DFT results

Task: estimate the r2SCAN meta-GGA result for CoAs2 in P21/c (at 600 K).
Answer: lattice thermal conductivity κL in the a direction 12 W m⁻¹ K⁻¹, lattice thermal conductivity κl in the b direction 14 W m⁻¹ K⁻¹ and lattice thermal conductivity along the c axis 14 W m⁻¹ K⁻¹